Computed values

## hydroxylated α-cristobalite SiO₂(101) (single silanols, 4.9 OH/nm²), reaction O-AlMeCl* + H → O-AlCl* + CH4 (ligand's removal by a hydrogen atom; following O-H* + AlMe2Cl → O-AlMeCl* + CH4; the grafted Al is bonded to one O and one OH of the surface), 1.63 nm² surface cell
transition-state theory on rev-vdW-DF2//r²SCAN+rVV10 results
remark: not checked against measurements
lg(r/s⁻¹) per vacant site for reaction from the gas phase at 100 °C and 1 Torr: -4.2
lg(r/s⁻¹) per vacant site for reaction from the gas phase at 200 °C and 1 Torr: -2.2
lg(r/s⁻¹) per vacant site for reaction from the gas phase at 300 °C and 1 Torr: -0.9
lg(r/s⁻¹) per vacant site for reaction from the gas phase at 400 °C and 1 Torr: 0.0

## amorphous HfO₂ with 2 F substituted for each O at 10.0 per nm², from the bare surface, recoil ejection of HfF from the surface, one trajectory at a recoil energy of 18.36 eV, collective outward-normal kick to HfF including bridging ligands, 3 Hf-O, 2 Hf-F and 1 F-Hf surface bonds, Hf 3.39 Å below the highest atom, 1.19 nm² cell, 0 K, departing species defined as the kicked atoms and any ligands hanging on them, excluding any that split off
r²SCAN molecular dynamics results
remark: may be off, as the trajectory didn't conserve energy well; a learned potential made the glass
out-of-plane kinetic energy of the departing fragment at 129.86 fs: 3.00 eV
out-of-plane kinetic energy of the departing fragment at 157.31 fs: 3.19 eV
out-of-plane kinetic energy of the departing fragment at 187.69 fs: 2.78 eV
out-of-plane kinetic energy of the departing fragment at 219.02 fs: 2.16 eV
out-of-plane kinetic energy of the departing fragment at 255.69 fs: 1.51 eV
out-of-plane kinetic energy of the departing fragment at 296.16 fs: 1.84 eV